HSE06-D3(BJ)//r²SCAN+rVV10 run on Si0.5Ge0.5(100)(2×1) with two H per dimer (one on each atom), etch step (*Ge)2(*GeH)SiF + HF(g) + H2O(g) → (*Ge)(*GeH)SiF2 + *GeH + H2O(g) (HF breaking the Si-Ge back bond, with H2O as the proton's relay), at the Si atom initially bonded to one F (1.61 Å) and three Ge (2.38, 2.39, 2.45 Å), 2.39 Å bond cleaved, 1.22 nm² surface cell (remark: its k-points omit Γ, so the gap may be too wide; one random arrangement of the alloy; the saddle covers only a later part of the step) finished: theoretical transition-state bandgap of the thin slab with surface states = 1.83 eV
HSE06-D3(BJ)//r²SCAN+rVV10 run on amorphous Si3N4 with NH2 and NH surface densities of 4.3 and 4.3 nm⁻², etch step (*N)SiF3 + H2O(g) → *NH + SiF3(OH)(g) (H2O breaking the last Si-N back bond; once the site has reacted with 2 HF), four-coordinate Si site, Si-F = 1.58/1.58/1.58 Å and Si-N = 1.67 Å in the initial state, 1.67 Å bond dissociates, 1.16 nm² periodic cell (remark: one patch of a glass that a learned potential made; one site of one small amorphous model; the surface is metastable, as it has a lower form) finished: theoretical band gap of the thin slab before the reaction step, including surface states = 4.66 eV, highest occupied level of the slab relative to the vacuum level before reaction = -5.77 eV, slab LUMO energy vs. vacuum before the reaction step = -1.10 eV
HSE06-D3(BJ)//r²SCAN+rVV10 run on monolayer h-BN, reaction H2O → OH* + H* (dissociative adsorption), 1.35 nm² cell finished: theoretical thin-slab band gap including surface states before the reaction = 6.08 eV, highest occupied level of the slab relative to the vacuum level before the reaction = -7.01 eV, energy of the slab's lowest unoccupied state relative to the vacuum level before reaction = -0.93 eV, theoretical transition-state bandgap of the thin slab with surface states included = 5.70 eV, theoretical HOMO–LUMO gap of the thin slab with adsorbed reaction products (including surface states) = 5.43 eV
HSE06-D3(BJ)//r²SCAN+rVV10 run on F-Si(110) surface with each top Si atom singly terminated, etch step (*Si)(*SiF)SiF2 + F2(g) → (*SiF)SiF3 + *SiF (F2 breaking the Si-Si back bond; once the site has reacted with 1 F2), cell area 1.25 nm² (remark: its k-points omit Γ, so the gap may be too wide) finished: theoretical band gap of the thin slab before the reaction step, including surface states = 2.45 eV, highest occupied level of the slab relative to the vacuum level before reaction = -7.45 eV, slab LUMO energy vs. vacuum before the reaction step = -4.99 eV, theoretical post-step slab gap (thin slab, incl. surface states, free of gaseous products) = 2.45 eV, vacuum-aligned highest occupied level of the product slab, free of gaseous products = -7.57 eV, lowest unoccupied eigenvalue of the reacted slab, referenced to the vacuum level, with no gas-phase products present = -5.12 eV